| compound | case | theory | remark | shortest Rh–Rh bond length [angstrom] | maximum bond distance r_max(Rh–Rh) [angstrom] | surface–adsorbate Rh–Si bond length [angstrom] |
|---|---|---|---|---|---|---|
| clean Rh(111) surface | surface Rh atom (bonded to 9 Rh, and to Si of the adsorbate; 0.1 Å above the adsorbate-free surface's top heavy atom) beside reacted SiMeCl3 (split into CH3Cl2Si (on Rh) and Cl (on Rh)), coverage 1.01 per nm² | r2SCAN+rVV10 | other products may be lower | 2.64 | 2.72 | 2.22 |